- Ru(0001) covered by a disordered RuO2 film with 3.8 OH per nm², modelling ruthenium's native oxide, compared with amorphous SiO2 at 4.1 OH per nm², initial uptake of tetrakis(dimethylamido)molybdenum with no inhibitor, precursor supplied at 10 Pa: transition-state theory on rev-vdW-DF2//r2SCAN+rVV10 (no better than guessing on published processes) (remark: this method missed its lab check on sticking probabilities; first steps on ideal surfaces, not a film's selectivity; one patch of a glass that a learned potential made; the slab has a lower form; this approach missed its lab check on selectivity; uptake on SiO2 may be too high; uptake on oxidised Ru may be too high) orders of magnitude in uptake-rate ratio, oxidized Ru over SiO2, at 150 °C 0.0, orders of magnitude in uptake-rate ratio, oxidized Ru over SiO2, at 250 °C 0.0, orders of magnitude in uptake-rate ratio, oxidized Ru over SiO2, at 350 °C 0.0